CH4/CoSi(100) adsorption system (Co/Si-terminated, 6.8 CH3/nm² preadsorbed), supercell area of 1.17 nm² / RPBE//rev-vdW-DF2 (remark: the same calculation in rev-vdW-DF2 missed its lab check on clean surfaces) / surface binding energy of the adsorbate, Eb (negative if bound): 0.13 eV / coverage-induced change in adsorption energy from the clean surface (positive if weaker): 0.00 eV
tetragonal SrTiO3 (I4/mcm), Au on Ti's site, net spin 0 μB at charge -1 and 1 μB at charge -2 / DD-r²SCAN (remark: one charge is never the lowest (negative U); depends on the cell's size; may include a distortion of the host itself; such values missed their lab check) / E_rel (q = -1, from the q = -2 geometry): 1.24 eV / Huang–Rhys factor in charge state -1, starting from the geometry of charge state -2: 23 / 1D effective phonon energy ħΩ, charge -1, -1/-2 CCD: 47 meV / E_rel (q = -2, from the q = -1 geometry): 1.27 eV / Huang–Rhys factor in charge state -2, starting from the geometry of charge state -1: 24 / 1D effective phonon energy ħΩ, charge -2, -1/-2 CCD: 47 meV
an O vacancy with added H and F near the interface of amorphous Al2O3 on β-Ga2O3(-201), 1.1 Å into the amorphous Al2O3 from interface 1 / r2SCAN (remark: one site in one model; a lower structure may be missing; its depth differs with its charge; not checked against measurements) / passivation reaction energy (negative if exothermic) exchanging atoms with H2 molecules and F2 molecules (Fermi level at mid-gap of β-Ga2O3): -6.35 eV / passivation reaction energy (negative if exothermic) from HF (Fermi level at mid-gap of β-Ga2O3): -3.53 eV
solid Ga3(CH2SiMe3)6(N3)3 (CH2SiMe3 has SMILES C[Si](C)(C)[CH2-]), molecular crystal, SG P-1, 2 f.u./primitive cell / rev-vdW-DF2 / mean distance between bonded gallium and nitrogen atoms: 2.089 Å / mean distance between bonded gallium and carbon atoms: 1.961 Å / closest approach of carbon and hydrogen atoms in different molecules: 2.74 Å / closest intermolecular H···H contact: 2.20 Å / closest approach of nitrogen and hydrogen atoms in different molecules: 2.83 Å
amorphous In-Ga-Zn oxide (In:Ga:Zn = 1:1:4), Zn atom (bonded to 4 O; 2.48 Å from the defect) (the higher in coupling of 2 such) at interstitial H (charge -1; as a hydroxyl; nearest metals Zn at 2.5 Å, Zn at 2.5 Å, Zn at 2.5 Å, Zn at 2.8 Å and Ga at 3.2 Å) / LAK on r²SCAN geometries (remark: such values missed their lab check; a learned potential made the glass; it may ionize in a larger cell; metals trap two of the electrons, and in HSE06 such forms are almost never as stable as charge +1) / C_Q (e²qQ/h) of ⁶⁷Zn: 19.5 MHz
Ru (P63/mmc), ordered alloy with In on 1 of 16 Ru sites, neutral Ru15In cell of symmetry P-6m2, in tension along [0001], other stresses relaxed / r2SCAN (remark: run without spin, though a magnetic state lies lower at the highest stress) / transverse strain perpendicular to the loading direction and to [2-1-10] at 1% tensile strain: -0.3 % / transverse strain perpendicular to the loading direction and to [2-1-10] at 2.5% tensile strain: -0.6 % / transverse strain perpendicular to the loading direction and to [2-1-10] at 5% tensile strain: -1.1 % / transverse strain perpendicular to the loading direction and to [2-1-10] at 7.5% tensile strain: -1.5 % / transverse strain perpendicular to the loading direction and to [2-1-10] at 10% tensile strain: -2.0 % / transverse strain perpendicular to the loading direction and to [2-1-10] at 12.5% tensile strain: -2.4 %
gas-phase abstraction Ru(cod)(CO)3 + OH → Ru(cyclo[CH2CH2CHCHCH2CHCHCH])(CO)3 + H2O, cod: 1,5-cyclooctadiene / r²SCAN-D4//ωB97X-D3(BJ) (remark: the same calculation in ωB97M-V missed its lab check on activation energies) / enthalpy of activation at 298 K (doublet pathway, from separated reactants): -51.5 kJ mol⁻¹
the reaction SiH(CH3)3* → Si(CH3)3* + H* on Ir(111) precovered with 3.1 acac per nm², 1.61 nm² cell, acac: acetylacetonate / harmonic transition-state theory on RPBE//rev-vdW-DF2 (remark: the layer has a lower arrangement that the search missed; the barrier may be too high, as the path starts above the reactants' lowest state; the layer rearranges into a higher form than its reference, and a lower one may exist; the search may have missed a lower arrangement of the layer; may be too fast, as any rise to the separated fragments isn't counted) / log10 of the reactive sticking probability at 300 °C, assuming no blocking by the layer: -36.9
ZrF4 in the amorphous phase, reaction Zr* + 4 F* + TMEDA(g) → Zr vacancy + ZrF4(TMEDA)(g) (TMEDA = tetramethylethylenediamine) at a top Zr atom (originally bonded to 6 F), 1.39 nm² supercell / r²SCAN+rVV10 (remark: not checked against measurements; one site of one small amorphous model) / ΔE_rxn per atom removed (overall reaction): 0.93 eV
glassy GeSe, reaction Ge-Ge + HF → Ge-F + H-Ge of one molecule with one Ge-Ge bond, at one 2.5 Å bond picked for a low product, with the attacked Ge bonded to 3 Se and 1 Ge, and the leaving Ge to 4 Ge at angles of 82°, 107° and 112° to the bond, with the molecule beside it, before it reacts / r²SCAN+rVV10 (remark: a learned potential made the glass) / net charge on the attacked Ge by Bader partitioning: 0.76 e / q_Bader(leaving Ge): 0.11 e / Bader charge q of the F from the incoming molecule: -0.80 e / net atomic charge of the transferred H from Bader analysis: 0.65 e
amorphous gallium-zinc oxide (5:1 Ga:Zn), O atom (bonded to 3 Ga at 1.89 to 2.04 Å), defect-free, melt-quenched sample 7 / r²SCAN with semicore states (remark: such values missed their lab check; a learned potential made the glass) / nuclear quadrupole coupling constant C_Q of ¹⁷O: 6.22 MHz
fully oxygen-covered TiN(111), with the O adatoms extending the N sublattice and a third of them carrying H, C atom (bonded to H and 2 C; one of 5 alike) of intact adsorbed benzaldehyde, 1.08 nm⁻² coverage / r²SCAN ΔSCF on r²SCAN+rVV10 geometries (remark: not checked against measurements; an idealized termination; a bond of the surface opens) / core-level C 1s binding-energy shift (relative to C bonded to H and 2 C in gaseous benzaldehyde, a mean over 5 such atoms, after adding the adsorbate-free surface's work function): -2.82 eV / initial-state part of the C 1s shift (relative to C bonded to H and 2 C in gaseous benzaldehyde, a mean over 5 such atoms, after adding the adsorbate-free surface's work function): -1.08 eV / final-state (screening) part of the C 1s shift (relative to C bonded to H and 2 C in gaseous benzaldehyde, a mean over 5 such atoms, after adding the adsorbate-free surface's work function): -1.74 eV